compound; symmetry; case; theory; remark; result
SrNbAsO6; P312; -; MACE-MPA-0 (machine-learned potential); without LO-TO splitting; highest zone-center phonon 703 cm⁻¹
ordered Sn0.1Si0.4Ge0.5; I-4; -1.6% uniaxial strain along [001]; GFN1-xTB (tight binding); doubtful: the gap is so narrow that the bands may be inverted; hole mass (harmonic mean over directions) 0.221 m_e